Calculated properties

Within rev-vdW-DF2, the band of the O-H stretch of weakly hydrogen-bonded OH bonded to Si (the lower in wavenumber of 2 such; 3 modes per cell) at the reacting site before the step O-SiMe3* + Al2Me6 → O-Al2Me5* + SiMe4 (earlier: SiMe3(NMe2) binds at O-H and loses NMe2 as HNMe2) on SiO2(101) (α-cristobalite, 4.9 single silanols/nm²) (slab model with a cell area of 1.6 nm²) (remark: such values missed their lab check in r2SCAN+rVV10) is found to have a harmonic vibrational frequency (intensity-weighted average) of 3535 1/cm.